Cu (Fm-3m), Si_Cu–Cl_Cu defect pair, 108-site supercell, pair separation 3.75 Å, lattice-site separation 3.57 Å, 4 common host neighbors | r2SCAN meta-GGA (remark: this method missed its lab check on indium's pairs in Cu and Ag) | E_bind (> 0 attractive, < 0 repulsive): 0.078 eV